| Formula | Space group | Case | Method | Remark | Result |
|---|---|---|---|---|---|
| tetragonal Ni₄Pt₄PdCo₄ | I4/m, tetragonal | - | DFT (r2SCAN) | - | density of states N(E) averaged over approximately EF ± 0.4 eV 0.835 states/eV per atom; spin polarisation near the Fermi level -65.18 %; highest spin magnetic moment among all atomic sites 2.075 Bohr magnetons |
| tetragonal AlFe₂Mn | I4/mmm, tetragonal | Al-site Ge (Ge_Al), site fraction 1/8 | EV93 | doubtful | net spin magnetisation per cell 0.351 Bohr magnetons; highest spin magnetic moment among all atomic sites 2.412 Bohr magnetons |
| KNbP2O8 | C2/c | Ge substituting for P, 1 in 8 | hybrid DFT (HSE06) | - | computed largest eigenvalue gap in the neighborhood of the Fermi level 2.816 eV; computed HOMO-LUMO energy gap ΔEHL 2.816 eV; net spin magnetisation per cell 1 Bohr magnetons; highest spin magnetic moment among all atomic sites 0.698 Bohr magnetons |
| trigonal SnBa₂Te₃ | P3̄m1, trigonal | (112̄0) surface, 11.9 Å slab | hybrid DFT (HSE06) | - | surface energy 0.42 J/m^2 |
| monoclinic CuTeSeCl | P2₁/c, monoclinic | nanosheet, N = 2 layers | DFT (LDA) | - | VBM depth below vacuum 5.33 eV |
| monoclinic Cu₂Ag₅ | C2/m, monoclinic | - | r2SCAN+D4 | - | density of states N(E) averaged over approximately EF ± 0.2 eV 0.256 states/eV per atom |
| tetragonal Zn₄CaSr₃ | P4/mmm, tetragonal | Ca-site La (La_Ca), site fraction 1/4 | DFT (r2SCAN) | - | a-axis lattice constant 3.841 Å; length of lattice vector c 15.27 Å; average of the 8 shortest interatomic distances from the doping site 3.175 Å; change in average atomic volume 0.437 % |
| monoclinic NiLa₂GeO₆ | C2/m, monoclinic | neutral La monovacancy (V_La), relative to the pure elements, supercell of 30 atoms | DFT-PBEsol | not the ground state | E_form 9.41 eV |
| monoclinic Pd₃MgP | P2₁/m, monoclinic | - | DFT (r2SCAN) | - | a-axis lattice constant 5.833 Å; b 3.943 Å; length of lattice vector c 6.913 Å; theoretical density 7.954 g/cm3; average nearest-neighbor distance ⟨dNN⟩ 2.364 Å; lattice angle β of the conventional cell 100.4 deg |
| kusachiite (CuBi₂O₄) | - | - | N12 | not the ground state; doubtful: it includes the strain energy of another functional's geometry | formation energy -1.05 eV per atom |
| Cu9GaAl2 | P4/mmm | Cd substituting for Al, 1 in 8 | optPBE-vdW | doubtful: it includes the strain energy of another functional's geometry | substitution energy E_sub 0.97 eV |
| tetragonal Ga₄InSb₅ | I4̄, tetragonal | Ga-site Hg (Hg_Ga), site fraction 1/12 | PET-MAD-S 1.6 (machine-learned potential) | - | substitution energy E_sub 0.79 eV |
| monoclinic Zn₂Hg₂MgTe₅ | Cm, monoclinic | neutral Zn-on-Hg antisite (Zn_Hg) (site 1 of 2), relative to the pure elements, supercell of 30 atoms | r2SCAN+SOC | doubtful: it includes the strain energy of another functional's geometry | E_form -0.68 eV |
| trigonal In₂VZr₃C₂ | P3m1, trigonal | (112̄0) surface, 8.1 Å slab | TASK | - | computed band gap 0.00 eV |
| Nb6Co5Rh | C2/m | - | DFT-PBEsol | - | density of states N(E) averaged over approximately EF ± 0.4 eV 1.089 states/eV per atom |
| orthorhombic GeSi₇ | Pmm2, orthorhombic | Si-site B (B_Si) (site 2 of 5), site fraction 1/28 | hybrid DFT (HSE06) | - | computed largest eigenvalue gap in the neighborhood of the Fermi level 0.666 eV; computed HOMO-LUMO energy gap ΔEHL 0.000 eV |
| monoclinic FeSrN₂ | P2₁/c, monoclinic | (001) surface, 12.3 Å slab | r2SCAN+rVV10 | - | WF 2.54 eV |
| trigonal Bi₂SbSe₃ | P3̄m1, trigonal | neutral Bi self-interstitial (Biᵢ), relative to the pure elements, supercell of 36 atoms | rVV10 | - | E_form 1.92 eV |
| rhombohedral SrGe₂ | R3̄m, rhombohedral | Ge-site As (As_Ge) (site 1 of 2), site fraction 1/16 | MACE-MPA-0+D3(BJ) (machine-learned potential) | - | substitution energy E_sub -0.41 eV |
| tetragonal PdMnP | P4/nmm, tetragonal | - | DFT (r2SCAN) | - | magnetization M 0.68 μ_B/atom |
| orthorhombic Ag₂MgTeSe₄ | Imma, orthorhombic | (110) surface, 11.1 Å slab | DFT-PBEsol | - | WF 4.95 eV |
| cubic AgCo₄Ta | F4̄3m, cubic | - | DFT-PBEsol | - | density of states N(E) averaged over approximately EF ± 0.4 eV 1.291 states/eV per atom; spin polarisation near the Fermi level -46.50 %; highest spin magnetic moment among all atomic sites 0.837 Bohr magnetons |
| trigonal Ga₃Pu | - | - | DFT (LDA) | - | density of states N(E) averaged over approximately EF ± 0.4 eV 1.294 states/eV per atom; highest spin magnetic moment among all atomic sites 4.819 Bohr magnetons |
| BSe | - | neutral Se vacancy in a sheet, 36-atom cell, B-rich | WC | doubtful: it includes the strain energy of another functional's geometry | E_form 3.96 eV |
| monoclinic CuKH₂ | C2/m, monoclinic | - | mTASK | - | computed direct band gap 3.620 eV |
| tetragonal InAuRh₂ | P4/mmm, tetragonal | - | DFT (r2SCAN) | - | density of states N(E) averaged over approximately EF ± 0.4 eV 0.829 states/eV per atom |
| trigonal ZrHf₂C₂N | P3m1, trigonal | Hf-site Mo (Mo_Hf) (next to 3 C and 3 N), site fraction 1/8 | DFT (r2SCAN) | - | a-axis lattice constant 3.260 Å; length of lattice vector c 7.974 Å; average of the 6 shortest interatomic distances from the doping site 2.280 Å; change in average atomic volume -1.282 % |
| In2MnZr2Se6 | C2/m | (110) surface, 10.9 Å film | HLE16 | - | electron affinity χ 5.43 eV |
| monoclinic Al₃In₂N₅ | C2, monoclinic | neutral N monovacancy (V_N) (next to 3 Al and 1 In), relative to the pure elements, supercell of 30 atoms | DFT (LDA) | doubtful: it includes the strain energy of another functional's geometry | E_form 5.24 eV |
| rhombohedral InTe | R3̄m, rhombohedral | nanosheet, N = 2 layers | rVV10 | - | energy of cleavage 0.33 J/m^2 |
| tetragonal CuNa₂CsS₂ | I4/mmm, tetragonal | - | DFT-PBEsol | - | minimum optical phonon frequency ω_min at the Γ point (imaginary modes negative) 27.86 1/cm; ε∞ (isotropic average) 3.854; static refractive index n(0) averaged over directions 1.963; birefringence (ne − no) 0.163 |
| triclinic Al₅InPAs₅ | P1, triclinic | neutral As monovacancy (V_As) (site 1 of 5), simulation box of 36 atoms | DFT (r2SCAN) | - | net spin magnetisation per cell 0.996 Bohr magnetons; highest spin magnetic moment among all atomic sites 0.073 Bohr magnetons |